First-principles data

Calculations on Ti4MgLa3O12 in P1, no. 1 with r2SCAN+U yield a number of 2p electrons per oxygen atom in filled states of 4.9 and an occupied O 2p band centre relative to the VBM of -4.90 eV.
With r2SCAN, we obtain for Li3BS3 in Pnma, no. 62 a compression modulus of 28 GPa.
Calculations on AlIrRhHf in F-43m, no. 216 with r2SCAN yield a position of the reflectivity dip of 460 nm and a reflectance at the dip of 31 %.
With r2SCAN+rVV10, we obtain for ZnDyCsS3 in Cmcm, no. 63 an electron DOS effective mass of 0.87 m_e, a Nc at room temperature of 2e+19 cm⁻³, an energy of the next conduction band above the lowest one of 0.28 eV, a mh* of 0.91 m_e, a valence band DOS mass of 1.6 m_e and a valence-band effective DOS at room temperature of 5.1e+19 cm⁻³.
With r2SCAN, we obtain for In2Au2Pd in R-3m, no. 166 a CIELAB lightness L* of 81, a redness (a*) of 1, a CIELAB yellow-blue coordinate b* of 0.00 and a CIELAB chroma C* of 1.
Calculations on SnCrF4 in C2/c, no. 15 with r2SCAN+U yield a Vzz at the Cr nucleus of -3.34 ×10²¹ V/m², an asymmetry parameter of the electric field gradient at Cr of 0.37, an absolute value of the nuclear quadrupole coupling constant of chromium of 12.1 MHz, a highest nuclear quadrupole resonance frequency of chromium of 6.19 MHz, a Vzz at the Sn nucleus of -23.0 ×10²¹ V/m² and an asymmetry parameter of the electric field gradient at Sn of 0.28.
Calculations on HfPd2Au2 in C2/m with r2SCAN yield a worst-axis resistivity scaling figure of merit ρ0 × λ of 21.0 ×10⁻¹⁶ Ω m².
With r2SCAN, we obtain for SnV4C2Sb in P-6m2, no. 187 an imaginary part of the interband dielectric function at 0.5 eV of 51, an imaginary part of the interband dielectric function at 0.75 eV of 60, an imaginary part of the interband dielectric function at 1 eV of 51, an imaginary part of the interband dielectric function at 1.25 eV of 38, an imaginary part of the interband dielectric function at 1.5 eV of 26 and an imaginary part of the interband dielectric function at 2 eV of 17.
With r2SCAN+rVV10, we obtain for Bi2InBa7O2 in I4/mmm, no. 139 a Ba-5d N(EF) per eV per Ba atom of 0.10, an In-5s N(EF) per eV per In atom of 0.004, an In-5p N(EF) per eV per In atom of 0.58, a Bi-6s N(EF) per eV per Bi atom of 0.002, a Bi-6p N(EF) per eV per Bi atom of 0.034 and an O-2p N(EF) per eV per O atom of 0.001.
Calculations on Sc2AgGa2 in P4/mbm with r2SCAN yield a modulus of rigidity (G) of 55.5 GPa, a Young's modulus of 138 GPa, a Poisson ratio of 0.24, a ρ_calc of 5.94 g/cm^3, a bulk modulus (K) of 89.9 GPa and an elastic anisotropy index Aᵁ of 0.57.
Calculations on CuCaSrBa2 in P4/mmm, no. 123 with r2SCAN yield a Ba-5d N(EF) per eV per Ba atom of 0.94, a Sr-4d N(EF) per eV per Sr atom of 0.86, a Ca-3d N(EF) per eV per Ca atom of 0.33 and a Cu-3d N(EF) per eV per Cu atom of 0.035.
Calculations on Bi4Au2YLa in P4mm, no. 99 with r2SCAN+rVV10 yield a modulus of rigidity (G) of 23.4 GPa, a Young's modulus of 63.1 GPa, a Poisson ratio of 0.35, a ρ_calc of 11.4 g/cm^3, a bulk modulus (K) of 69.0 GPa and an elastic anisotropy index Aᵁ of 0.31.
With r2SCAN, we obtain for RbKHF in R3m a number of 2p electrons per fluorine atom in filled states of 5.8 and an occupied F 2p band centre relative to the VBM of -3.18 eV.
With r2SCAN+rVV10, we obtain for Ba2CaYTe4 in P2/m a DOS at EF with SOC of 0.28 per eV per atom.
With r2SCAN, we obtain for KMn5S8 in P-1 a computed lowest direct bandgap of 0.40 eV.
With r2SCAN, we obtain for Pt2SrGe2 in P4/nmm, no. 129 a Vzz at the Sr nucleus of 0.97 ×10²¹ V/m², an asymmetry parameter of the electric field gradient at Sr of 0.00, an absolute value of the nuclear quadrupole coupling constant of strontium of 7.16 MHz and a highest nuclear quadrupole resonance frequency of strontium of 1.19 MHz.
With r2SCAN+rVV10, we obtain for NpBr4 in P2/c a mean Bader charge on neptunium atoms of 2.12 e and a mean Bader charge on bromine atoms of -0.53 e.
With r2SCAN+U shifted to the HSE06 gap, we obtain for Mn4MgO4F6 in P1, no. 1 an index of refraction at 589 nm for light polarized almost perpendicular to the ac-plane of 1.67, a 589 nm refractive index along an indicatrix axis inclined at 11° to a of 1.86 and a refractive index at 11° from [001] at a wavelength of 589 nm of 2.05.
Calculations on Fe2YGdO6 in Pmc21, no. 26 with r2SCAN+U yield a splitting between the top valence band and the next same-spin band of 0.01 eV.
Calculations on Sn6V6Zr in P6/mmm, no. 191 with r2SCAN yield a total ms (with SOC) of 0.77 μB per formula unit.
With r2SCAN+U, we obtain for Ag2MnF6 in P42/mnm an electron DOS effective mass of 3.0 m_e, a Nc at room temperature of 1.3e+20 cm⁻³, a gap to the next-higher conduction band in the same spin channel of 0.00 eV, a separation between Ec↑ and Ec↓ of 1.28 eV, a mh* of 10 m_e and a valence band DOS mass of 19 m_e.
With r2SCAN, we obtain for RhPrGe3 in I4mm, no. 107 a Pr-5d N(EF) per eV per Pr atom of 0.30, a Rh-4d N(EF) per eV per Rh atom of 0.32, a Ge-4s N(EF) per eV per Ge atom of 0.047 and a Ge-4p N(EF) per eV per Ge atom of 0.21.
Calculations on Ni8NbSc3 in R3m, no. 160 with r2SCAN yield a volume of 13 Å^3/atom.
With r2SCAN, we obtain for Na5SiAs3 in P21/c an electron DOS effective mass of 2.0 m_e, a Nc at room temperature of 7e+19 cm⁻³, an energy of the next conduction band above the lowest one of 0.00 eV, a mh* of 1.9 m_e, a valence band DOS mass of 3.8 m_e and a valence-band effective DOS at room temperature of 1.8e+20 cm⁻³.